Computed values

| Formula | Space group | Method | Result |
|---|---|---|---|
| Sr3MnNb2O9 | P-3m1 | r2SCAN+U | distance between the nearest niobium and oxygen atoms 1.91 Å; distance between the nearest manganese and oxygen atoms 2.11 Å; distance between the nearest strontium and oxygen atoms 2.83 Å |
| Sr7TiN6 | Pbcn | DFT-HSE06 | theoretical min. direct gap 2.41 eV; theoretical Eg (with SOC) 2.41 eV |
| As3EuNi5 | #63 | DFT-r2SCAN | mean atomic volume 14.7 Å^3/atom |
| BiCuS2 | #166 | r2SCAN+rVV10 shifted to the HSE06 gap | refractive index in the long-wavelength limit 2.83; ion-clamped dielectric constant 7.99; index of refraction at 589 nm 3.17; double refraction at long wavelengths 0.082; Δn(589 nm) 0.027; threshold energy for direct absorption of 1 per micrometer 2.48 eV |
| AlF6GaV | #149 | r2SCAN+U | average Bader charge of Ga 0.95 e; average Bader charge of Al 2.63 e; average Bader charge of V 1.62 e; average Bader charge of F -0.87 e |
| BiPt4Sn3Sr2 | #115 | DFT-r2SCAN | distance between the nearest platinum and tin atoms 2.63 Å; distance between the nearest platinum and bismuth atoms 2.76 Å; distance between the nearest strontium and platinum atoms 3.48 Å |
| Cu2Na2NpSe4 | #12 | DFT-r2SCAN | mean atomic volume 22.5 Å^3/atom |
| Co2Ta2Zn | #127 | DFT-r2SCAN | incompressibility 191 GPa |
| CsLu2F8 | Cmmm | DFT-r2SCAN | theoretical Eg 1.09 eV |
| Co4CrGa3 | #123 | DFT-r2SCAN | 4p orbital population per Ga atom (occupied states) 2.4; occupied Ga 4p band center relative to the Fermi level -4.49 eV |
| MgAg7Zn2Sb2 | Cmmm | DFT-r2SCAN | unscreened free-carrier plasma energy ħω_p 5.18 eV; minimum unscreened plasma energy over polarizations 4.77 eV; lowest plasmon frequency 10.49 eV; quasi-static Q_LSPR (−ε1/ε2) at 633 nm 0.45; solar-weighted absorptance of an optically thick sample 31 %; visible transmittance T_vis at a film thickness of 10 nm 21 % |
| Gd2Si2O7 | P21/c | DFT-r2SCAN | average Bader charge of Gd 2.26 e; average Bader charge of Si 3.31 e; average Bader charge of O -1.59 e |